First-principles data

formula  symmetry  case  theory  remark  result
amorphous phase of In-Ga-Zn-O with 2:3:1 cation stoichiometry  -  O atom (bonded to 2 Ga and 1 Zn; to 2 Ga without the defect; 3.18 Å from the defect) at an O vacancy (charge 0; the missing O was bonded to 2 In, 1 Ga and 1 Zn; nearest metals In at 1.9 Å, Ga at 2.2 Å, Zn at 2.4 Å, In at 2.8 Å and Ga at 3.5 Å)  LAK on r2SCAN geometries  such values missed their lab check; a learned potential made the glass  C_Q (e²qQ/h) of ¹⁷O -4.92 MHz
Si(CH₂CH₂CF₃)(CH₃)₂-OSiH₃ cluster (model of a silylated oxide or low-k film) undergoing Si-O bond scission by water in aqueous solution  -  3 further explicit waters, in pure water, an alternative to the lowest path found, direct path with no adduct  ωB97M-V/SMD//B3LYP-D4  this method missed its lab check  free energy of activation ΔG_act (25 °C, max. rise from reactants or any prior minimum) 146.6 kJ mol⁻¹
Re-doped 2H-MoTe₂ (P63/mmc) with 2% of Mo sites substituted (2.6×10²⁰ cm⁻³)  -  bulk layered crystal, periodic array of neutral dopants, at the undoped r2SCAN+rVV10 lattice, site symmetry mm2, no spin-orbit coupling  TASK on r2SCAN+rVV10 geometries  not checked against measurements; another form is close in energy, and other methods may prefer it  electron–dopant scattering potential (rms matrix element × cell volume) for states 0.71 Å⁻¹ apart and 0.00 eV from the band edge 30 eV Å³
non-crystalline Ga-Zn oxide of metal composition Ga:Zn = 1:1  -  Zn atom (bonded to 4 O; 3.02 Å from the defect) at an O vacancy (charge 0; the missing O was bonded to 3 Ga; nearest metals Ga at 1.6 Å, Ga at 1.7 Å, Ga at 2.4 Å, Zn at 3.0 Å and Zn at 3.4 Å)  LAK on r2SCAN geometries  such values missed their lab check; a learned potential made the glass  ⁶⁷Zn quadrupolar coupling constant C_Q 20.0 MHz
non-crystalline Ga-Zn oxide of metal composition Ga:Zn = 1:5  -  O atom (bonded to 4 Zn; 3.58 Å from the defect) at an O vacancy (charge 0; the missing O was bonded to 5 Zn; nearest metals Zn at 1.9 Å, Zn at 2.0 Å, Zn at 2.1 Å, Zn at 2.4 Å and Zn at 2.6 Å)  LAK on r2SCAN geometries  such values missed their lab check; a learned potential made the glass  C_Q (e²qQ/h) of ¹⁷O -2.56 MHz
non-crystalline Ga-Zn oxide of metal composition Ga:Zn = 2:1  -  Ga atom (with a share of the trapped electrons; neighbours O at 1.85, 1.88 and 1.90 Å; nearest metal Zn at 2.49 Å; 4.39 Å from the defect) at interstitial H (charge -1; as a hydroxyl; nearest metals Ga at 2.3 Å, Zn at 2.4 Å, Ga at 2.5 Å, Ga at 2.5 Å and Zn at 2.7 Å)  LAK ΔSCF on r2SCAN geometries  not checked against measurements; a learned potential made the glass; metals trap two of the electrons; includes a lasting rearrangement of the glass; without the cell's charged background, about 0.2 eV higher per unit of positive charge  XPS chemical shift ΔEb of the Ga 2p level relative to its mean in the defect-free film -0.48 eV
the sublimation Ag4(C10H17N2)4(s) → Ag4(C10H17N2)4(g) (C10H17N2 has SMILES CC1(C)CC2CC(C)(C)[N-]C2=N1)  -  molecular crystal, space group Fddd, 2 formula units per primitive cell, an ordered model of a disordered crystal  r2SCAN+rVV10//rev-vdW-DF2  the same calculation in rev-vdW-DF2 missed its lab check on differences between like compounds  static energy of sublimation ΔE_sub, phonons and molecular vibrations excluded 236.7 kJ mol⁻¹; subl. enthalpy (298 K) 232.4 kJ mol⁻¹
zinc-blende InP  F-43m  interstitial Ga, in the lowest form on its migration path  DFT-HSE06  the same calculation in r2SCAN missed its lab check  V_rel (q = +1, EF = VBM) 21.9 Å3; relaxation volume (charge state +1, electron reservoir at the CBM) 36.0 Å3
C_Si near the SiO₂/4H-SiC polar-face interfaces (model 3)  -  3.2 Å into the 4H-SiC from interface 1, the Si face, (0001), of 4H-SiC against SiO2, at a site bonded to 4 C  TASK  one site in one model; shallow levels aren't counted  equilibrium defect charge at EF − EV = 0, referenced to the 4H-SiC valence band 0.00 e; equilibrium defect charge with EF aligned to the bottom of the conduction band of 4H-SiC -1 e
MgO  Fm-3m  Cd on Mg's site, charge +1, spin 1/2, about D2h symmetry, nucleus: Cd with 6 O at 2.14 to 2.22 Å, part of the defect, 2.14 Å from the atom with the most spin  r2SCAN on HSE06 geometries  -  site spin magnetisation (Voronoi-cell integration) 0.121 electrons
the reaction CuI* → Cu* + I* on Al-terminated θ-CuAl2(001) precovered with 6.2 C2H5 per nm²  -  1.46 nm² cell  harmonic transition-state theory on RPBE//rev-vdW-DF2  the surface itself rearranges; the layer rearranges into a higher form than its reference, and a lower one may exist; the layer has a lower arrangement that the search missed; the barrier may be too high, as the path starts above the reactants' lowest state; the saddle has no imaginary mode on a rigid slab  lg(k_fwd/s⁻¹) at 200 °C 4.7; lg(k_fwd/s⁻¹) at 300 °C 6.0; lg(k_fwd/s⁻¹) at 400 °C 6.9
the gas-phase dissociative electron attachment e⁻ + YCl3(NMe3) → YCl2(NMe3)⁻ + Cl  -  -  B2GP-PLYP-D3(BJ)//ωB97X-D3(BJ)  not checked against measurements  reaction threshold energy from thermochemistry at 0 K 5.26 eV
interstitial H in amorphous In2O3 (in cells of 150 atoms)  -  -  HSE06 (relaxed in HSE06)  a learned potential made the glass; not checked against measurements; in r2SCAN it would probably ionise first at most sites; a larger cell would probably lower r2SCAN's barrier at most sites  σ(Ea,min) over sites for a single metal-to-metal H hop, q = -1 0.33 eV
TiSi  Pnma  dissolved Zn, rich limits set by the pure elements or spontaneous vacancies, ignoring other compounds  RPBE on r2SCAN geometries  the same calculation in r2SCAN missed its lab check  equilibrium activation energy for diffusion by the Si vacancy mechanism, relative to its most stable site (Ti-rich limit) 3.85 eV; equilibrium Ea for Si-vacancy-assisted diffusion from the ground-state site, Si-rich 5.33 eV
niobium(IV) carbide  Fm-3m  gold diffusing by the vacancy mechanism, on C's site, paired with a vacancy of C  DFT-r2SCAN  not checked against measurements; activation energies built on it missed their lab check  barrier to long-range 3D migration 3.38 eV; maximum saddle-point energy of the dopant-moving jumps, with the lowest dopant–vacancy pair as zero 3.08 eV
fluorinated monoclinic ZrO2(-111), with 18.0 F per nm²  -  recoil ejection of ZrF from the surface, kick along the outward normal to the group ZrF as a whole with ligands that it shared with its neighbours, which has 3 Zr-O, 3 Zr-F and 1 F-Zr bonds to the surface and whose Zr lies 2.30 Å below the highest atom, 1.33 nm² cell at 0 K  r2SCAN molecular dynamics  not checked against measurements; may be off, as the trajectory didn't conserve energy well  estimated asymptotic outward kinetic energy of ZrF₂O for an initial recoil energy of 17.5 eV 0.41 eV
perovskite modification of PbTiO₃  -  (110) film at +2% biaxial strain, space group P1  r2SCAN+rVV10  not checked against measurements  effective coordination number of Ti 4.4; maximum Ti displacement from the ideal position 0.34 Å; maximum O displacement from the ideal position 0.03 Å
argutite (germanium oxide)  -  copper substituting for germanium (Cu_Ge), charge 0, spin 3/2, about Cs symmetry, nucleus: O with 2 Ge at 1.84 to 1.86 Å and 1 Cu at 1.90 Å, 1.9 Å from the atom with the most spin  DD-PBE0 on HSE06 geometries  -  ¹⁷O A_iso -23.7 MHz; anisotropic ¹⁷O hyperfine coupling constant b (A∥ = a + 2b) -10.4 MHz; nuclear quadrupole coupling constant of ¹⁷O 8.66 MHz; site spin magnetisation (Voronoi-cell integration) 0.173 electrons
adsorbate-free Al(111) surface  -  ordered monolayer of the sulfonic acid C6H6O3S (R-SO3H → RSO3* + ½ H2, R = phenyl), 4.15 molecules per nm², 2 per cell  BEEF-vdW on rev-vdW-DF2 geometries  not checked against measurements; a thicker slab binds a little more weakly  average reaction energy per adsorbate (uncoated surface and gas as reference, negative = favourable) -1.97 eV
N at the O site near the SiO₂-on-GaN polar-face interfaces  -  2.0 Å into the amorphous SiO2 from interface 2, the N face, (000-1), of GaN against SiO2, at a site bonded to 1 Ga + 1 Si  DFT-r2SCAN  one site in one model; the same calculation in HSE06 missed its lab check  thermodynamic charge-state transition energy (+2/+1) from the valence band top of GaN 0.16 eV; thermodynamic charge-state transition energy (+1/0) from the valence band top of GaN 0.73 eV; thermodynamic charge-state transition energy (0/-1) from the valence band top of GaN 1.51 eV
reaction [Co(H₂O)₆]²⁺ + C₇H₅O₂⁻ ⇌ [Co(C₇H₅O₂)(H₂O)₅]⁺ + H₂O in aqueous solution  -  ligand, in any protonation state: benzoate  ωB97M-V/SMD//B3LYP-D4 with 12 explicit outer waters  this method missed its lab check; the method's mean absolute error on like measurements is 2.5 log units  log10 of the association constant at 25 °C 4.9; ΔrG⦵(25 °C) -28.2 kJ mol⁻¹
the reaction SiH3CH3* → CH3* + SiH3* on Co/Si-terminated CoSi(100) precovered with 1.9 (Cp) per nm²  -  1.56 nm² cell  rev-vdW-DF2  -  length of the breaking C-Si bond in the transition state 2.41 Å; ν‡ (magnitude of the imaginary frequency, fixed slab) 423 cm^-1; total net Bader charge of the adsorbed species in the TS geometry -0.11 e; ZPE difference between transition state and initial state -0.04 eV
amorphous In-Zn oxide (In:Zn = 1:2)  -  Zn atom (bonded to 4 O; 2.63 Å from the defect) at interstitial H (charge +1; as a hydroxyl; nearest metals Zn at 2.3 Å, Zn at 2.4 Å, Zn at 2.6 Å, Zn at 2.6 Å and Zn at 2.6 Å)  DFT-r2SCAN  not checked against measurements; a learned potential made the glass; without the cell's charged background, about 0.2 eV higher per unit of positive charge; with the core hole its sign may differ  Zn 1s XPS binding energy shift (initial-state approximation) referenced to the mean of all Zn sites in the defect-free film 0.27 eV; initial-state chemical shift of the Zn 1s XPS binding energy from the same atom's defect-free value 0.35 eV
elementary step SiCl₄(ads) → SiCl₃(ads) + Cl(ads) on SiCl-precovered (3.8 nm⁻²) δ-Ni₂Si(100) with Ni termination, indexed in the b < a < c setting  -  1.05 nm² cell  rev-vdW-DF2  this method missed its lab check on clean surfaces' barriers; the saddle is mainly another motion than the bond's breaking; the clean surface's value is doubtful  ΔEa,app (covered − clean), with gas-phase reference states 0.05 eV
monoclinic hafnium dioxide  P2₁/c  lithium–tin defect pair (Liᵢ–Sn_Hf), net spin 0 μB at charge +1 and 1 μB at charge 0  DFT-r2SCAN  one charge is never the lowest (negative U); this method missed its lab check  (+/0) CTL above the VBM 3.78 eV; (+/0) CTL below the CBM 0.81 eV
gas-phase protolysis NbH3Cp2 + HI → NbH3CpI + CpH  -  -  PBE0-D3(BJ)//ωB97X-D3(BJ)  the same calculation in ωB97M-V missed its lab check on transition metals' reaction enthalpies  molar reaction enthalpy ΔrH at T = 298 K 88.5 kJ mol⁻¹
quartz (silicon(IV) oxide)  P3₂21  zirconium–phosphorus defect pair (Zr_Si–P_Si), charge 0, spin 1/2, about C1 symmetry, nucleus: Si with 4 O at 1.60 to 1.63 Å, 3.0 Å from the atom with the most spin  r2SCAN on HSE06 geometries  this charge is never the stable one  site spin magnetisation (Voronoi-cell integration) 0.004 electrons
Si₃₆O₇₅H₆ model of amorphous SiO₂ with a 1:6 OH-to-Si ratio  -  one NH3 molecule, at one cell's bottleneck, centred 2.04 Å from the nearest atom of the undisturbed glass, closest contact H to O 2.18 Å  r2SCAN+rVV10  not checked against measurements; the glass is a bond-switching model; one of the path's saddles is unconfirmed, so the barrier may be too low; a lower path may be missing  permeation activation energy EP (maximum along the most favorable pathway through the glass, measured from the free gas) -0.11 eV; diffusion activation energy ED (maximum along the most favourable pathway through the glass, measured from the most stable site) 0.73 eV; zero-point contribution to the permeation barrier 0.06 eV
rutile titanium(IV) oxide  P4₂/mnm  manganese substituting for titanium (Mn_Ti), net spin 4 μB at charge -1 and 5 μB at charge -2  HISS + one-dimensional multiphonon theory with HSE06 coupling  depends on the cell's size; the host also self-traps holes; from an extrapolated curve; other routes probably dominate; such values missed their lab check badly, and real capture can be far faster  direct multiphonon hole capture cross-section at 300 K, charge state -2 5.2e-23 cm²
the reaction Si2H6* + F* → SiH3SiH2* + HF* on Si/Ti-terminated Ti5Si3(0001)  -  -  optB88-vdW//rev-vdW-DF2  the same calculation in rev-vdW-DF2 missed its lab check; the program warned about an electronic state; a much lower path may exist  barrier height from the separately adsorbed reactants 2.96 eV
zirconium(IV) carbide  Fm-3m  solute Cd atoms, rich limits set by the pure elements or spontaneous vacancies, ignoring other compounds  DFT-r2SCAN  this method missed its lab check; this route is in doubt  equilibrium Ea for Zr-vacancy-assisted diffusion from the ground-state site, Zr-rich 11.22 eV; equilibrium activation energy for diffusion by the Zr vacancy mechanism, relative to its most stable site (C-rich limit) 8.10 eV
β-Si₃N₄ (0001) with surface densities of 6.0 nm⁻² for NH₂ and 6.0 nm⁻² for NH  -  N atom (in a molecule with no bond to the surface; bonded to N and C) of intact adsorbed benzotriazole, coverage 0.67 per nm²  r2SCAN ΔSCF on r2SCAN+rVV10 geometries  not checked against measurements; less sure, as electrons probably drifted into a level that the hole pulls down  core-level N 1s binding-energy shift (relative to N bonded to N and C in gaseous benzotriazole) -1.68 eV; final-state (screening) part of the N 1s shift (relative to N bonded to N and C in gaseous benzotriazole) -0.97 eV